Calculated properties

When the (116) surface plane of ZrAl<sub>2</sub>Ge (I4/mmm, No. 139) is calculated with DFT (r2SCAN), the surface energy is 1.0 J/m².
When Mn3Fe2GeSi2 (Cmcm) is calculated with DFT (r2SCAN), the compression modulus is 129 GPa.